First-principles data

With BEEF-vdW, we obtain for tetragonal Y8CuAu5Zn2 in I4/mmm a D(E) averaged from about 0.4 eV below to about 0.4 eV above E_F of 0.749 states/eV per atom.
Calculations on W substituting for In (W_In) in rock-salt InSe (site fraction 1/16) with HSE06 yield a D(E) averaged from about 0.4 eV below to about 0.4 eV above E_F of 0.330 states/eV per atom.
Calculations on tetragonal Al4SbTe3 in I4/mmm with v2-sregTM yield a D(E) averaged from about 0.4 eV below to about 0.4 eV above E_F of 0.335 states/eV per atom.
With HSE06, we obtain for Y substituting for Hf (Y_Hf) in monoclinic HfNb2C2 in C2/m (site fraction 1/7) a D(E) averaged from about 0.4 eV below to about 0.4 eV above E_F of 0.263 states/eV per atom.
With HSE06, we obtain for MgAu2Sn in P4/mmm a D(E) averaged from about 0.4 eV below to about 0.4 eV above E_F of 0.279 states/eV per atom.
With BEEF-vdW, we obtain for cubic TiCu2Al in Fm-3m a D(E) averaged from about 0.4 eV below to about 0.4 eV above E_F of 0.509 states/eV per atom.
Calculations on a neutral interstitial N atom (N_i) in cubic NpAl2 in Fd-3m (supercell size: 24 atoms) with PBEsol yield a D(E) averaged from about 0.4 eV below to about 0.4 eV above E_F of 1.622 states/eV per atom and a spin polarization ratio near the Fermi energy of 38.03 %.
Calculations on a neutral Rh vacancy defect (Vac_Rh) (site 1 of 3) in tetragonal Y4Rh3Pt in P4/mmm (supercell size: 32 atoms) with r²SCAN yield a D(E) averaged from about 0.4 eV below to about 0.4 eV above E_F of 0.491 states/eV per atom.
Calculations on In substituting for W in WAlO4 in Cmmm (1 in 4) with LAK (remark: doubtful: a missing or small moment may come from starting with too little spin, or none) yield a D(E) averaged from about 0.4 eV below to about 0.4 eV above E_F of 0.120 states/eV per atom.
With HSE06, we obtain for Pd substituting for Co (Pd_Co) in orthorhombic Ti3Co in Cmcm (site fraction 1/6) (remark: doubtful: the cell isn't fully relaxed) a D(E) averaged from about 0.4 eV below to about 0.4 eV above E_F of 0.791 states/eV per atom.
With r²SCAN+SOC, we obtain for Ge substituting for Bi (Ge_Bi) (next to 6 Hf) in trigonal Hf3TiBi2P2 in P3m1 (site fraction 1/8) a D(E) averaged from about 0.4 eV below to about 0.4 eV above E_F of 0.409 states/eV per atom.
Calculations on a neutral Co vacancy defect (Vac_Co) in tetragonal Mn2Fe2Co2GaAl in P-4m2 (supercell size: 32 atoms) with optPBE-vdW (remark: doubtful) yield a D(E) averaged from about 0.4 eV below to about 0.4 eV above E_F of 0.846 states/eV per atom, a spin polarization ratio near the Fermi energy of 70.45 %, a net μ_spin per cell of 21.07 μB and a max. atomic spin moment m_s of 2.548 μB.
With MS0, we obtain for monoclinic Nb2Se in C2/m a D(E) averaged from about 0.4 eV below to about 0.4 eV above E_F of 0.575 states/eV per atom.
Calculations on neutral Au on the Sb site (Au_Sb) in cubic SrAu4Sb in F-43m (supercell size: 24 atoms) with optPBE-vdW yield a D(E) averaged from about 0.4 eV below to about 0.4 eV above E_F of 0.341 states/eV per atom.
Calculations on a neutral interstitial C atom (C_i) in tetragonal ZrCuAl2 in P4/mmm (supercell size: 32 atoms) with PBEsol yield a D(E) averaged from about 0.4 eV below to about 0.4 eV above E_F of 0.361 states/eV per atom.
Calculations on a neutral Cu vacancy defect (Vac_Cu) (next to 2 Cu and 6 Sn) in monoclinic AuCu6Sn5 in Pm (supercell size: 24 atoms) with HSE06 yield a D(E) averaged from about 0.4 eV below to about 0.4 eV above E_F of 0.316 states/eV per atom.
With HISS, we obtain for tetragonal ordered Hf0.75Zr0.25C in P4/mmm a D(E) averaged from about 0.4 eV below to about 0.4 eV above E_F of 0.085 states/eV per atom.
Calculations on a neutral Nb vacancy defect (Vac_Nb) (site 1 of 3) in a sheet of Nb3WSe8 (supercell size: 36 atoms) with HSE06 yield a D(E) averaged from about 0.4 eV below to about 0.4 eV above E_F of 0.354 states/eV per atom.
With r²SCAN+SOC, we obtain for Ga substituting for Al (Ga_Al) in L21 ScPd2Al (site fraction 1/8) a D(E) averaged from about 0.4 eV below to about 0.4 eV above E_F of 0.478 states/eV per atom.
Calculations on Pb substituting for Al (4-fold site) in CaPtAl4 in P21/m (1 in 16) with r²SCAN+SOC yield a D(E) averaged from about 0.4 eV below to about 0.4 eV above E_F of 0.289 states/eV per atom.
Calculations on a neutral Ta vacancy defect (Vac_Ta) (next to 5 Al, 7 Cu, 3 Ta and 1 W) in monoclinic Ta3WCu4Al4 in Cm (supercell size: 36 atoms) with r²SCAN yield a D(E) averaged from about 0.4 eV below to about 0.4 eV above E_F of 0.434 states/eV per atom.
With r²SCAN+D3(BJ), we obtain for Bi substituting for Hf (Bi_Hf) in trigonal HfZrTiTe6 in P3m1 (site fraction 1/4) a D(E) averaged from about 0.4 eV below to about 0.4 eV above E_F of 0.365 states/eV per atom.
With GFN1-xTB (tight binding), we obtain for a neutral Se vacancy defect (Vac_Se) (site 1 of 7) in trigonal TiPt4S3Se7 in P3m1 (supercell size: 45 atoms) (remark: doubtful: the average over energy may be far from the value at the Fermi level itself, and can even change the other way) a D(E) averaged from about 0.4 eV below to about 0.4 eV above E_F of 0.558 states/eV per atom.
With MN12-SX, we obtain for MoRu2 in P3m1 a D(E) averaged from about 0.4 eV below to about 0.4 eV above E_F of 0.681 states/eV per atom.